Simulation summary

* BaPdSiGe2 in I4mm: GGA-PBEsol elastic constant C33 134.7 GPa, elastic constant C44 53.00 GPa, Poisson's ratio (Hill average) 0.275, longitudinal speed of sound in a polycrystal 4.606 km/s, transverse speed of sound in a polycrystal 2.565 km/s, elastic Debye temperature 311.0 K
* MgHgZn2Te4 in I-4: r²SCAN elastic constant C33 57.64 GPa, elastic constant C44 25.19 GPa, Poisson's ratio (Hill average) 0.316, longitudinal speed of sound in a polycrystal 3.457 km/s, transverse speed of sound in a polycrystal 1.794 km/s, elastic Debye temperature 189.4 K